Simulation summary

When a 5-layer stack of WS2 in AbA BcB CbC AcA CaC stacking (stacking listed bottom to top, anions in uppercase) is calculated with rev-vdW-DF2 with spin-orbit coupling (remark: not checked against measurements), the valence band edge Ev at the zone centre relative to the vacuum above the top surface is -5.317 eV, the layer 1 character of the valence-band maximum (bottom layer = 1) is 6 %, the layer 2 character of the valence-band maximum (bottom layer = 1) is 32 %, the layer 3 character of the valence-band maximum (bottom layer = 1) is 40 %, the layer 4 character of the valence-band maximum (bottom layer = 1) is 19 % and the layer 5 character of the valence-band maximum (bottom layer = 1) is 3 %. When a 5-layer stack of BN in Ab Bc Ab Ba Ac stacking (stacking listed bottom to top, anions in uppercase) is calculated with rev-vdW-DF2 (remark: not checked against measurements), the VB edge position relative to E_vac on the upper side is -5.904 eV and the energy of the conduction band bottom with the top-side vacuum level set to zero is -1.629 eV. When a bilayer of α-In2Se3 (fourfold side up) on α-In2Se3 (fourfold side down) in AbBcA BaCcB stacking (at +1% biaxial strain, sites lettered from the bottom, anions in capitals) is calculated with r2SCAN+rVV10 (remark: not checked against measurements), the VBM relative to the vacuum level above (at 0.42 of the way from Γ to K) is -5.332 eV, the layer 1 character of the valence-band maximum (bottom layer = 1) is 51 %, the layer 2 character of the valence-band maximum (bottom layer = 1) is 49 %, the CBM energy at the Γ point referenced to the top-surface vacuum level is -4.382 eV, the layer-resolved CBM weight (layer 1, numbered bottom to top) is 49 % and the layer-resolved CBM weight (layer 2, numbered bottom to top) is 51 %. When 5L MoS2 (AbA BcB AbA BaB AcA) (stacking listed bottom to top, anions in uppercase) is calculated with rev-vdW-DF2 (remark: not checked against measurements), the VB edge position relative to E_vac on the upper side is -5.572 eV and the energy of the conduction band bottom with the top-side vacuum level set to zero is -4.634 eV.